First-principles data

* alpha-quartz silica (space group P3₂21), Fe at an interstitial site, charge +2, spin 2, about C1 symmetry, nucleus: O with 2 Si at 1.66 to 1.67 Å and 1 Fe at 2.25 Å, 2.25 Å from the atom with the most spin: HSE06 isotropic ¹⁷O hyperfine coupling a -8.01 MHz, axial ¹⁷O hyperfine coupling b (A∥ = a + 2b) -1.88 MHz, net spin on the atom (in its Voronoi cell) 0.038 electrons, net s spin on the atom (in its PAW sphere) 0.004 electrons, net p spin on the atom (in its PAW sphere) 0.025 electrons